r²SCAN gives Sn on C's site in Si2CN4 in Aea2 (remark: this charge state isn't settled) a nearest-neighbour distance d$_{NN}$ of Sn (neighbour: N), charge -4 of 1.99 Å and a Sn off-site displacement, q = -4 of 1.47 Å.